| formula | space group | theory | remark | result |
|---|---|---|---|---|
| cesium lanthanum cadmium telluride CsLaCdTe3 | Cmcm | HSE06, on r2SCAN+rVV10's cells | - | HSE06 gap's slope with pressure -119.5 meV per GPa; slope of the HSE06 band gap with the logarithm of the volume 2.21 eV |
| KY(SO4)2 | C2 | DFT (r2SCAN) | without LO-TO splitting | highest zone-center phonon frequency 1301 cm⁻¹ |
| SrYbSi2P4 | C2 | r2SCAN+rVV10 | - | shear modulus 25 GPa; Young's modulus 66 GPa |
| V2O3F4 | C2/c | r2SCAN+U | - | theoretical least direct gap 2.67 eV |